Computed values

GeVMoO6 in Pc by r2SCAN+U → elastic tensor component C46 5.3 GPa